Calculated properties

| crystal | system | method | remark | result |
|---|---|---|---|---|
| a-SiO2 surface at a coverage of 4.1 OH/nm² | band of the O-H stretch of OH bonded to Si (2 modes per cell) at the reacting site before the step O-H* + Si(nPr)(OMe)3 → O-Si(nPr)(OMe)2* + MeOH, 1.5 nm² cell | r²SCAN+rVV10 | such values missed their lab check in r2SCAN+rVV10; one small patch, and a learned potential made the glass | lowest harmonic frequency in the band 3831 cm⁻¹; highest harmonic normal-mode frequency within the band 3861 cm⁻¹; vibrational wavenumber (harmonic, probing field normal to the surface) 3859 cm⁻¹; harmonic frequency for in-plane polarization 3835 cm⁻¹ |
| Si(001)-2×1 with adsorbed H on all spectator sites | band of the antisymmetric deformation of SiH3 bonded to Ge (mixed with the antisymmetric deformation of SiH3 bonded to Si; 2 modes per cell) at the reacting site after the step Si2H6(g) → SiH3* + SiH3* (at neighbouring atoms of two dimers in one row (bare Si and bare Ge)), 2.4 nm² cell | r²SCAN+rVV10 | the product may have lower forms | lowest harmonic frequency in the band 929 cm⁻¹; highest harmonic normal-mode frequency within the band 943 cm⁻¹ |
| bare β-Si3N4(0001) | band of the rock of CH3 bonded to N (the 2nd highest in wavenumber of 3 such; 6 modes per cell) at the reacting site after the step Hf(NEtMe)4 → Hf(NEtMe)3* + NEtMe*, 1.5 nm² cell | r²SCAN+rVV10 | such values missed their lab check in r2SCAN+rVV10; the product may have lower forms | lowest harmonic frequency in the band 1132 cm⁻¹; highest harmonic normal-mode frequency within the band 1181 cm⁻¹ |